Computed values

zinc-blende GaP (space group F-43m), vacancy of Ga next to a vacancy of P, charge +2, spin 1, about Cs symmetry, nucleus: P with 4 Ga at 2.36 to 2.38 Å, 6.61 Å from the atom with the most spin, mean of 2 alike | r2SCAN on HSE06 geometries (remark: the isotropic part lacks core polarization) | ³¹P isotropic hyperfine interaction a$_{iso}$: 16.2 MHz | anisotropic part of the ³¹P hyperfine tensor, (A∥ − a$_{iso}$)/2: 8.59 MHz
α-quartz SiO$_2$, P$_{\mathrm{Si}}$–As$_{\mathrm{Si}}$ center, charge +1, spin 1/2, about C1 symmetry, nucleus: P with 4 O at 1.52 to 1.54 Å, part of the defect, 3.14 Å from the atom with the most spin | PBEsol on HSE06 geometries (remark: this charge is never the stable one; the isotropic part lacks core polarization; in a test radical the isotropic part was over 25% off the all-electron value) | ³¹P isotropic hyperfine interaction a$_{iso}$: 3.56 MHz | anisotropic part of the ³¹P hyperfine tensor, (A∥ − a$_{iso}$)/2: 5.58 MHz
cubic InP (space group F$\bar{4}$3m), O$_{\mathrm{P}}$ center, charge 0, spin 1/2, about Td symmetry, nucleus: P with 4 In at 2.56 to 2.57 Å, 8.32 Å from the atom with the most spin, mean of 12 alike | DD-PBE0 on HSE06 geometries (remark: the isotropic part lacks core polarization) | ³¹P isotropic hyperfine interaction a$_{iso}$: 24.6 MHz | anisotropic part of the ³¹P hyperfine tensor, (A∥ − a$_{iso}$)/2: 1.78 MHz